crystal, case, functional, remark, local p-channel spin population (PAW-sphere projection) [electrons]
baddeleyite-type hafnia, "complex formed by a niobium dopant on a hafnium site and a silicon dopant on a hafnium site, charge -2, spin 1/2, about C1 symmetry, nucleus: O with 1 Si at 1.65 Å, 1 Hf at 2.11 Å and 1 Nb at 2.16 Å, 2.16 Å from the atom with the most spin", hybrid DFT (HSE06), may be spin-contaminated, -0.030